Computed values

Task: estimate the r²SCAN+U+rVV10 shifted to the HSE06 gap result for Ag2Mn3Br8 (R-3m, #166).
Answer: optical absorption edge at 1 μm⁻¹ (direct transitions only) 4.31 eV, calculated blueshift of the absorption onset from the bandgap 0.63 eV, optical absorption edge at 10 μm⁻¹ (direct transitions only) 4.83 eV, absorption coefficient at 589 nm from direct transitions 0.00 per μm and ideal solar conversion efficiency of a 0.5 micron thick PV cell without phonon-assisted absorption 0.0 %

Q: What does r²SCAN shifted to the HSE06 gap give for RbCoC4O4 (C2/c)?
A: The optical absorption edge at 1 μm⁻¹ (direct transitions only) is 5.12 eV, the calculated blueshift of the absorption onset from the bandgap is 0.01 eV, the optical absorption edge at 10 μm⁻¹ (direct transitions only) is 5.18 eV, the absorption coefficient at 589 nm from direct transitions is 0.00 per μm and the ideal solar conversion efficiency of a 0.5 micron thick PV cell without phonon-assisted absorption is 0.0 %.

Q: What does r²SCAN shifted to the HSE06 gap give for Pb2HgF6 (Immm, #71)?
A: The optical absorption edge at 1 μm⁻¹ (direct transitions only) is 4.45 eV, the calculated blueshift of the absorption onset from the bandgap is 0.27 eV, the optical absorption edge at 10 μm⁻¹ (direct transitions only) is 4.77 eV, the absorption coefficient at 589 nm from direct transitions is 0.00 per μm and the ideal solar conversion efficiency of a 0.5 micron thick PV cell without phonon-assisted absorption is 0.0 %.

Q: What does r²SCAN+U+rVV10 shifted to the HSE06 gap give for MnSnCl4 (Pmn21)?
A: The optical absorption edge at 1 μm⁻¹ (direct transitions only) is 4.51 eV, the calculated blueshift of the absorption onset from the bandgap is 0.36 eV, the optical absorption edge at 10 μm⁻¹ (direct transitions only) is 4.67 eV, the absorption coefficient at 589 nm from direct transitions is 0.00 per μm and the ideal solar conversion efficiency of a 0.5 micron thick PV cell without phonon-assisted absorption is 0.0 %.

Task: estimate the r²SCAN+rVV10 shifted to the HSE06 gap result for K2ZrS4 (Pbca, #61).
Answer: optical absorption edge at 1 μm⁻¹ (direct transitions only) 2.84 eV, calculated blueshift of the absorption onset from the bandgap 0.02 eV, optical absorption edge at 10 μm⁻¹ (direct transitions only) 2.90 eV, absorption coefficient at 589 nm from direct transitions 0.00 per μm and ideal solar conversion efficiency of a 0.5 micron thick PV cell without phonon-assisted absorption 6.6 %

Task: estimate the r²SCAN+U shifted to the HSE06 gap result for K2CoO2 (P21/c, #14).
Answer: optical absorption edge at 1 μm⁻¹ (direct transitions only) 3.79 eV, calculated blueshift of the absorption onset from the bandgap 0.14 eV, optical absorption edge at 10 μm⁻¹ (direct transitions only) 4.14 eV, absorption coefficient at 589 nm from direct transitions 0.00 per μm and ideal solar conversion efficiency of a 0.5 micron thick PV cell without phonon-assisted absorption 0.4 %

Task: estimate the r²SCAN+rVV10 shifted to the HSE06 gap result for Rb3Sb2Br9 (P21/c).
Answer: optical absorption edge at 1 μm⁻¹ (direct transitions only) 2.88 eV, calculated blueshift of the absorption onset from the bandgap 0.13 eV, optical absorption edge at 10 μm⁻¹ (direct transitions only) 3.05 eV, absorption coefficient at 589 nm from direct transitions 0.00 per μm and ideal solar conversion efficiency of a 0.5 micron thick PV cell without phonon-assisted absorption 5.8 %

Q: What does r²SCAN+U shifted to the HSE06 gap give for V(BF4)F (C2/c, #15)?
A: The optical absorption edge at 1 μm⁻¹ (direct transitions only) is 5.73 eV, the calculated blueshift of the absorption onset from the bandgap is 1.33 eV, the optical absorption edge at 10 μm⁻¹ (direct transitions only) is 6.15 eV, the absorption coefficient at 589 nm from direct transitions is 0.00 per μm and the ideal solar conversion efficiency of a 0.5 micron thick PV cell without phonon-assisted absorption is 0.0 %.

Q: What does r²SCAN shifted to the HSE06 gap give for CaBeF4 (I41/a)?
A: The optical absorption edge at 1 μm⁻¹ (direct transitions only) is 10.52 eV, the calculated blueshift of the absorption onset from the bandgap is 0.04 eV, the optical absorption edge at 10 μm⁻¹ (direct transitions only) is 11.23 eV, the absorption coefficient at 589 nm from direct transitions is 0.00 per μm and the ideal solar conversion efficiency of a 0.5 micron thick PV cell without phonon-assisted absorption is 0.0 %.

Task: estimate the r²SCAN+U shifted to the HSE06 gap result for Ca2CoF6 (P21/c, #14).
Answer: optical absorption edge at 1 μm⁻¹ (direct transitions only) 7.68 eV, calculated blueshift of the absorption onset from the bandgap 2.62 eV, optical absorption edge at 10 μm⁻¹ (direct transitions only) 8.98 eV, absorption coefficient at 589 nm from direct transitions 0.00 per μm and ideal solar conversion efficiency of a 0.5 micron thick PV cell without phonon-assisted absorption 0.0 %

Q: What does r²SCAN shifted to the HSE06 gap give for K3Mg2US6 (C2/m)?
A: The optical absorption edge at 1 μm⁻¹ (direct transitions only) is 3.57 eV, the calculated blueshift of the absorption onset from the bandgap is 0.75 eV, the optical absorption edge at 10 μm⁻¹ (direct transitions only) is 3.86 eV, the absorption coefficient at 589 nm from direct transitions is 0.00 per μm and the ideal solar conversion efficiency of a 0.5 micron thick PV cell without phonon-assisted absorption is 1.7 %.

Q: What does r²SCAN shifted to the HSE06 gap+SOC give for Rb8I3BrCl4 (R-3m)?
A: The optical absorption edge at 1 μm⁻¹ (direct transitions only) is 4.90 eV, the calculated blueshift of the absorption onset from the bandgap is 0.20 eV, the optical absorption edge at 10 μm⁻¹ (direct transitions only) is 6.02 eV, the absorption coefficient at 589 nm from direct transitions is 0.00 per μm and the ideal solar conversion efficiency of a 0.5 micron thick PV cell without phonon-assisted absorption is 0.0 %.

Task: estimate the r²SCAN shifted to the HSE06 gap result for CsCuF6 (R-3m, #166).
Answer: optical absorption edge at 1 μm⁻¹ (direct transitions only) 2.92 eV, calculated blueshift of the absorption onset from the bandgap 0.16 eV, optical absorption edge at 10 μm⁻¹ (direct transitions only) 3.04 eV, absorption coefficient at 589 nm from direct transitions 0.00 per μm and ideal solar conversion efficiency of a 0.5 micron thick PV cell without phonon-assisted absorption 5.5 %

Q: What does r²SCAN+rVV10 shifted to the HSE06 gap give for ordered Rb0.5K0.5Br (P4/mmm, #123)?
A: The optical absorption edge at 1 μm⁻¹ (direct transitions only) is 5.57 eV, the calculated blueshift of the absorption onset from the bandgap is 0.01 eV, the optical absorption edge at 10 μm⁻¹ (direct transitions only) is 6.34 eV, the absorption coefficient at 589 nm from direct transitions is 0.00 per μm and the ideal solar conversion efficiency of a 0.5 micron thick PV cell without phonon-assisted absorption is 0.0 %.

Q: What does r²SCAN shifted to the HSE06 gap give for itsiite (Ba2CaSi4B2O14)?
A: The optical absorption edge at 1 μm⁻¹ (direct transitions only) is 7.31 eV, the calculated blueshift of the absorption onset from the bandgap is 0.63 eV, the optical absorption edge at 10 μm⁻¹ (direct transitions only) is 8.42 eV, the absorption coefficient at 589 nm from direct transitions is 0.00 per μm and the ideal solar conversion efficiency of a 0.5 micron thick PV cell without phonon-assisted absorption is 0.0 %.

Task: estimate the r²SCAN+rVV10 shifted to the HSE06 gap result for C8H16Cu4I4S4 (P4/n, #85).
Answer: optical absorption edge at 1 μm⁻¹ (direct transitions only) 3.11 eV, calculated blueshift of the absorption onset from the bandgap 0.48 eV, optical absorption edge at 10 μm⁻¹ (direct transitions only) 3.40 eV, absorption coefficient at 589 nm from direct transitions 0.00 per μm and ideal solar conversion efficiency of a 0.5 micron thick PV cell without phonon-assisted absorption 3.7 %

Task: estimate the r²SCAN+rVV10 shifted to the HSE06 gap result for SmAg(C2O4)(SO4)·2H2O (P21/c, #14) (remark: 4f levels left out).
Answer: optical absorption edge at 1 μm⁻¹ (direct transitions only) 4.31 eV, calculated blueshift of the absorption onset from the bandgap 0.00 eV, optical absorption edge at 10 μm⁻¹ (direct transitions only) 5.52 eV, absorption coefficient at 589 nm from direct transitions 0.00 per μm and ideal solar conversion efficiency of a 0.5 micron thick PV cell without phonon-assisted absorption 0.0 %

Task: estimate the r²SCAN+U shifted to the HSE06 gap result for KBa2CoO4 (I4/mmm).
Answer: optical absorption edge at 1 μm⁻¹ (direct transitions only) 4.12 eV, calculated blueshift of the absorption onset from the bandgap 0.65 eV, optical absorption edge at 10 μm⁻¹ (direct transitions only) 4.54 eV, absorption coefficient at 589 nm from direct transitions 0.00 per μm and ideal solar conversion efficiency of a 0.5 micron thick PV cell without phonon-assisted absorption 0.4 %

Task: estimate the r²SCAN shifted to the HSE06 gap result for ordered PbZr0.5Ti0.5O3 (R3, #146).
Answer: optical absorption edge at 1 μm⁻¹ (direct transitions only) 4.00 eV, calculated blueshift of the absorption onset from the bandgap 0.09 eV, optical absorption edge at 10 μm⁻¹ (direct transitions only) 4.52 eV, absorption coefficient at 589 nm from direct transitions 0.00 per μm and ideal solar conversion efficiency of a 0.5 micron thick PV cell without phonon-assisted absorption 0.0 %

Task: estimate the r²SCAN+U shifted to the HSE06 gap result for CaCdCoF6 (P-31c, #163).
Answer: optical absorption edge at 1 μm⁻¹ (direct transitions only) 5.74 eV, calculated blueshift of the absorption onset from the bandgap 1.35 eV, optical absorption edge at 10 μm⁻¹ (direct transitions only) 7.20 eV, absorption coefficient at 589 nm from direct transitions 0.00 per μm and ideal solar conversion efficiency of a 0.5 micron thick PV cell without phonon-assisted absorption 0.0 %

Task: estimate the r²SCAN+rVV10 shifted to the HSE06 gap result for Rb3LaCl6 (R-3).
Answer: optical absorption edge at 1 μm⁻¹ (direct transitions only) 6.67 eV, calculated blueshift of the absorption onset from the bandgap 0.11 eV, optical absorption edge at 10 μm⁻¹ (direct transitions only) 6.71 eV, absorption coefficient at 589 nm from direct transitions 0.00 per μm and ideal solar conversion efficiency of a 0.5 micron thick PV cell without phonon-assisted absorption 0.0 %

Task: estimate the r²SCAN shifted to the HSE06 gap result for Sr2Bi2O5 (P21/c).
Answer: optical absorption edge at 1 μm⁻¹ (direct transitions only) 3.22 eV, calculated blueshift of the absorption onset from the bandgap 0.13 eV, optical absorption edge at 10 μm⁻¹ (direct transitions only) 4.17 eV, absorption coefficient at 589 nm from direct transitions 0.00 per μm and ideal solar conversion efficiency of a 0.5 micron thick PV cell without phonon-assisted absorption 2.6 %

Task: estimate the r²SCAN+U shifted to the HSE06 gap result for RbMnP3O9 (Pnma, #62).
Answer: optical absorption edge at 1 μm⁻¹ (direct transitions only) 6.55 eV, calculated blueshift of the absorption onset from the bandgap 1.14 eV, optical absorption edge at 10 μm⁻¹ (direct transitions only) 8.46 eV, absorption coefficient at 589 nm from direct transitions 0.00 per μm and ideal solar conversion efficiency of a 0.5 micron thick PV cell without phonon-assisted absorption 0.0 %

Q: What does r²SCAN shifted to the HSE06 gap give for LiCaPuO5 (C2/c, #15)?
A: The optical absorption edge at 1 μm⁻¹ (direct transitions only) is 3.30 eV, the calculated blueshift of the absorption onset from the bandgap is 0.21 eV, the optical absorption edge at 10 μm⁻¹ (direct transitions only) is 3.52 eV, the absorption coefficient at 589 nm from direct transitions is 0.00 per μm and the ideal solar conversion efficiency of a 0.5 micron thick PV cell without phonon-assisted absorption is 2.2 %.

Q: What does r²SCAN+U shifted to the HSE06 gap give for NiAl2GeO6 (R3, #146)?
A: The optical absorption edge at 1 μm⁻¹ (direct transitions only) is 5.56 eV, the calculated blueshift of the absorption onset from the bandgap is 0.09 eV, the optical absorption edge at 10 μm⁻¹ (direct transitions only) is 6.14 eV, the absorption coefficient at 589 nm from direct transitions is 0.00 per μm and the ideal solar conversion efficiency of a 0.5 micron thick PV cell without phonon-assisted absorption is 0.0 %.

Task: estimate the r²SCAN+rVV10 shifted to the HSE06 gap result for MgCd5As2Cl6 (P-3m1).
Answer: optical absorption edge at 1 μm⁻¹ (direct transitions only) 2.85 eV, calculated blueshift of the absorption onset from the bandgap 0.16 eV, optical absorption edge at 10 μm⁻¹ (direct transitions only) 3.82 eV, absorption coefficient at 589 nm from direct transitions 0.00 per μm and ideal solar conversion efficiency of a 0.5 micron thick PV cell without phonon-assisted absorption 5.8 %

Q: What does r²SCAN shifted to the HSE06 gap give for Rb3Mg2H7 (I4/mmm, #139)?
A: The optical absorption edge at 1 μm⁻¹ (direct transitions only) is 4.71 eV, the calculated blueshift of the absorption onset from the bandgap is 0.46 eV, the optical absorption edge at 10 μm⁻¹ (direct transitions only) is 5.06 eV, the absorption coefficient at 589 nm from direct transitions is 0.00 per μm and the ideal solar conversion efficiency of a 0.5 micron thick PV cell without phonon-assisted absorption is 0.0 %.

Task: estimate the r²SCAN+rVV10 shifted to the HSE06 gap result for ordered K0.5Na0.5CdBr3 (R3, #146).
Answer: optical absorption edge at 1 μm⁻¹ (direct transitions only) 3.24 eV, calculated blueshift of the absorption onset from the bandgap 0.21 eV, optical absorption edge at 10 μm⁻¹ (direct transitions only) 3.96 eV, absorption coefficient at 589 nm from direct transitions 0.00 per μm and ideal solar conversion efficiency of a 0.5 micron thick PV cell without phonon-assisted absorption 2.4 %

Q: What does r²SCAN+rVV10 shifted to the HSE06 gap give for RbSr2LaBr8 (P2/m, #10)?
A: The optical absorption edge at 1 μm⁻¹ (direct transitions only) is 5.61 eV, the calculated blueshift of the absorption onset from the bandgap is 0.40 eV, the optical absorption edge at 10 μm⁻¹ (direct transitions only) is 6.02 eV, the absorption coefficient at 589 nm from direct transitions is 0.00 per μm and the ideal solar conversion efficiency of a 0.5 micron thick PV cell without phonon-assisted absorption is 0.0 %.

Task: estimate the r²SCAN+U shifted to the HSE06 gap result for BaSr7MnTi7O24 (R3m, #160).
Answer: optical absorption edge at 1 μm⁻¹ (direct transitions only) 3.60 eV, calculated blueshift of the absorption onset from the bandgap 0.38 eV, optical absorption edge at 10 μm⁻¹ (direct transitions only) 3.96 eV, absorption coefficient at 589 nm from direct transitions 0.00 per μm and ideal solar conversion efficiency of a 0.5 micron thick PV cell without phonon-assisted absorption 0.8 %

Task: estimate the r²SCAN+U shifted to the HSE06 gap result for In2UBr4Cl2 (C2/m, #12).
Answer: optical absorption edge at 1 μm⁻¹ (direct transitions only) 2.97 eV, calculated blueshift of the absorption onset from the bandgap 0.13 eV, optical absorption edge at 10 μm⁻¹ (direct transitions only) 4.52 eV, absorption coefficient at 589 nm from direct transitions 0.00 per μm and ideal solar conversion efficiency of a 0.5 micron thick PV cell without phonon-assisted absorption 3.6 %

Q: What does r²SCAN shifted to the HSE06 gap give for RbHgPdF6 (C2, #5)?
A: The optical absorption edge at 1 μm⁻¹ (direct transitions only) is 3.16 eV, the calculated blueshift of the absorption onset from the bandgap is 0.02 eV, the optical absorption edge at 10 μm⁻¹ (direct transitions only) is 5.85 eV, the absorption coefficient at 589 nm from direct transitions is 0.00 per μm and the ideal solar conversion efficiency of a 0.5 micron thick PV cell without phonon-assisted absorption is 0.8 %.